## Fm-3m YP(100) on I4/mmm KAgO(110)
r²SCAN+rVV10 with HSE06 band edges results
remark: this method failed a lab check: a barrier's change between two metals on one substrate
electron barrier: 0.175 eV
hole barrier: 2.78 eV